{"compound": "amorphous MoN with one Mo atom replaced by Hf", "system": "sample mean, one value per site", "method": "RPBE on r2SCAN geometries", "remark": "not checked against measurements; a learned potential made the glass; some hops differ from the host atom's; sites were chosen for an easy hop of the host's atom", "solute–vacancy binding energy for an adjacent Mo vacancy (positive = attraction) [eV]": 0.26, "Q − Q_self for the vacancy hop, with Mo as the self-diffusing atom (barrier difference less binding) [eV]": -0.75}